| Crystal | System | Theory | E_ZPE [eV] |
|---|---|---|---|
| gaseous Y(NH2)⁺ | doublet, cation of: amidoyttrium | ωB97X-D3(BJ) | 0.640 |